We ran ωB97M-V//ωB97X-D3(BJ) on the gas-phase abstraction ZrF4 + SiCl3 → ZrF3 + SiCl3F (remark: this method missed its lab check on transition metals' reaction enthalpies) and found that its ΔH_rxn at 298 K is 0.2 kJ mol⁻¹, its free enthalpy of reaction ΔrG at 100 °C and 1 bar is -0.5 kJ mol⁻¹, its free enthalpy of reaction ΔrG at 200 °C and 1 bar is -0.3 kJ mol⁻¹, its free enthalpy of reaction ΔrG at 300 °C and 1 bar is 0.0 kJ mol⁻¹ and its free enthalpy of reaction ΔrG at 400 °C and 1 bar is 0.5 kJ mol⁻¹.
We ran CCSD(T)//ωB97X-D3(BJ) on the bimolecular gas-phase addition step H2S + MoO2Cl2 → MoO(OH)(SH)Cl2 (remark: not checked against measurements) and found that its ΔH_rxn at 298 K is 32.3 kJ mol⁻¹.
We ran r2SCAN-D4//ωB97X-D3(BJ) on the exchange reaction HfHCl3(g) + BH3(g) → HfH2Cl2(g) + BH2Cl(g) (remark: not checked against measurements) and found that its ΔH_rxn at 298 K is 114.2 kJ mol⁻¹.
When the bimolecular gas-phase abstraction step H + Ta(CH3)3Cl2 → Ta(CH2)(CH3)2Cl2 + H2 is calculated with r2SCAN-D4//ωB97X-D3(BJ) (remark: the same calculation in ωB97M-V missed its lab check on transition metals' reaction enthalpies), the ΔH_rxn at 298 K is -41.5 kJ mol⁻¹.